compound & space group & case & method & average Hubbard interaction ⟨U⟩ by the linear-response (LR) method [eV] & average metal–ligand intersite Hubbard V from linear response [eV] & PBEsol+U+V d-orbital weight at the VBM [%] \\
\hline
Li2AgFeF6 & R3, rhombohedral & element: Fe & PBEsol+U+V & 5.12 & 1.08 & 82 \\